Task: estimate the r²SCAN+U shifted to the HSE06 gap result for rhombohedral NiAl2GeO6 (R3).
Answer: index of refraction at 589 nm for light polarized perpendicular to the c-axis 1.88 and refractive index at 589 nm for light polarized along c 1.86

Task: estimate the r²SCAN+rVV10 shifted to the HSE06 gap result for monoclinic BaAs2 (Pc).
Answer: refractive index at 589 nm normal to the bc plane 3.43, refractive index nb at 589 nm 4.03 and refractive index at 589 nm for light polarized along c 4.10

Q: What does r²SCAN+U shifted to the HSE06 gap give for tetragonal AcMn2PaO8 (I-4)?
A: The index of refraction at 589 nm for light polarized perpendicular to the c-axis is 2.46 and the refractive index at 589 nm for light polarized along c is 2.23.

Task: estimate the r²SCAN shifted to the HSE06 gap result for GaTi2V2Se8 (Imm2).
Answer: refractive index along the a axis at 589 nm 3.22, refractive index nb at 589 nm 3.98 and refractive index at 589 nm for light polarized along c 3.60

Q: What does r²SCAN shifted to the HSE06 gap give for monoclinic SrGe2F6 (C2/c)?
A: The refractive index (589 nm, 31° from c) is 1.53, the refractive index n at 11° from [100] (λ = 589 nm) is 1.58 and the refractive index nb at 589 nm is 1.61.

Q: What does r²SCAN+rVV10 shifted to the HSE06 gap give for triclinic C14H20N6NiS4 (P-1)?
A: The refractive index n at 20° from [100] (λ = 589 nm) is 1.59, the refractive index (589 nm, 20° from c) is 2.20 and the refractive index n at 36° from [010] (λ = 589 nm) is 2.31.

Q: What does r²SCAN shifted to the HSE06 gap give for FrSiH3 (Pnma)?
A: The refractive index along the a axis at 589 nm is 1.94, the refractive index nb at 589 nm is 1.98 and the refractive index at 589 nm for light polarized along c is 1.97.

Q: What does r²SCAN shifted to the HSE06 gap give for CaSnS3 (R-3)?
A: The index of refraction at 589 nm for light polarized perpendicular to the c-axis is 2.66 and the refractive index at 589 nm for light polarized along c is 2.58.